CdI2-type platinum(IV) selenide, two-dimensional structure, 2 layers / PBE+D3(BJ) / ionization energy 4.8 eV